Within optB88-vdW on rev-vdW-DF2 geometries, an ordered monolayer of the carboxylic acid C13H26O2 (R-COOH → RCOO* + ½ H2, R = dodecyl) on bare TiN(100) (4.48 molecules per nm², 2 per cell) (remark: not checked against measurements; noisy by about 0.05 eV) is found to have a bare-substrate work function of 3.19 eV.
Within optB88-vdW on rev-vdW-DF2 geometries, an ordered monolayer of the phosphonic acid C6H7O3P (R-PO(OH)2 → RPO3* + H2, R = phenyl) on Mo(110) (clean surface) (2-molecule cell, 4.09 molecules/nm²) (remark: not checked against measurements; noisy by about 0.05 eV) is found to have a bare-substrate work function of 4.85 eV.
An ordered monolayer of the thiol C6HF5S (R-SH → RS* + ½ H2, R = pentafluorophenyl) on Cu(111) (clean surface) (1-molecule cell, 3.04 molecules/nm²) was studied in optB88-vdW on rev-vdW-DF2 geometries (remark: not checked against measurements; noisy by about 0.05 eV), where its bare-substrate work function equals 5.07 eV.
An ordered monolayer of the sulfonic acid C12H26O3S (R-SO3H → RSO3* + ½ H2, R = dodecyl) on W(110) (clean surface) (2-molecule cell, 4.04 molecules/nm²) was studied in optB88-vdW on rev-vdW-DF2 geometries (remark: not checked against measurements; noisy by about 0.05 eV), where its bare-substrate work function equals 5.07 eV.
An ordered monolayer of the phosphonic acid C8H19O3P (R-PO(OH)2 → RPO3* + H2, R = octyl) on Au(111) (clean surface) (1-molecule cell, 4.58 molecules/nm²) was studied in optB88-vdW on rev-vdW-DF2 geometries (remark: not checked against measurements; noisy by about 0.05 eV; without the herringbone reconstruction), where its bare-substrate work function equals 5.46 eV.
Within optB88-vdW on rev-vdW-DF2 geometries, an ordered monolayer of the carboxylic acid C19H38O2 (R-COOH → RCOO* + ½ H2, R = octadecyl) on Ta(110) (clean surface) (2-molecule cell, 3.72 molecules/nm²) (remark: not checked against measurements; noisy by about 0.05 eV) is found to have a bare-substrate work function of 5.00 eV.
Within optB88-vdW on rev-vdW-DF2 geometries, an ordered monolayer of the amine C12H27N (R-NH2 → RNH2*, R = dodecyl) on Ru(0001) (clean surface) (1-molecule cell, 3.97 molecules/nm²) (remark: not checked against measurements; noisy by about 0.05 eV) is found to have a bare-substrate work function of 5.32 eV.
Within optB88-vdW on rev-vdW-DF2 geometries, an ordered monolayer of the phosphonic acid C8H19O3P (R-PO(OH)2 → RPO3H* + ½ H2, R = octyl) on Ag(111) (clean surface) (1-molecule cell, 4.63 molecules/nm²) (remark: not checked against measurements; noisy by about 0.05 eV) is found to have a bare-substrate work function of 4.80 eV.